DFT results

HSE06 (relaxed in HSE06) run on amorphous indium zinc oxide (In:Zn = 1:1) with self-trapped holes forming a peroxide defect of charge +2 (remark: a learned potential made the glass; not checked against measurements, and a related check on crystals missed; the sites that gave a value needn't be typical) finished: standard deviation over sites at the top of the valence band of the effective correlation energy U = 0.36 eV
optB88-vdW//rev-vdW-DF2 run on elementary step cyclo[CH(SiI)CHCHCHCH]_ads → cyclo[CH(Si)CHCHCHCH]_ads + I_ads at the Si-terminated NbSi₂(101̄2) surface (remark: the same calculation in rev-vdW-DF2 missed its lab check) finished: activation barrier from the adsorbed reactant = 0.37 eV
PBE0-D3(BJ)//ωB97X-D3(BJ) run on gas-phase protolysis Ru(EtCp)(dmpd) + CH3OH → Ru(CH3O)(EtCp) + Hdmpd, Hdmpd: 2,4-dimethyl-1,3-pentadiene, dmpd: 2,4-dimethylpentadienyl (remark: the same calculation in ωB97M-V missed its lab check on activation energies; the saddle lies below the separated products) finished: activation enthalpy at 298 K (from separated reactants, singlet path) = 73.8 kJ/mol
ωB97M-V/C-PCM//B3LYP-D4 run on the aqueous oxidation of the Ge-Si bond of GeH3-SiH3 (a cluster model of SiGe) by peracetic acid, 3 further explicit waters, etchant at 1 mol/L, one-step oxidation (remark: this method missed its lab check) finished: Gibbs energy of the reactant complex relative to the separated reactants (25 °C) = 36.8 kJ/mol, Gibbs energy of the transition state relative to the separated reactants (Ge-O forms, Si-O forms, Ge-Si breaks, O-O breaks and H transfer, 25 °C) = 129.2 kJ/mol, Gibbs energy of the product complex relative to the separated reactants (25 °C) = -400.3 kJ/mol